Simulation summary

compound & space group & system & method & remark & quadrupole coupling eQVzz/h of ¹⁴N [MHz] \\
\hline
wurtzite GaN & P63mc & Mn on Ga's site next to Zn on Ga's site, charge -1, spin 2, about Cs symmetry, nucleus: N with 1 Mn at 1.89 Å, 2 Ga at 1.91 Å and 1 Zn at 2.09 Å, 1.89 Å from the atom with the most spin & DD-PBE0 on HSE06 geometries & the sign means little, as η is near 1 & 1.03 \\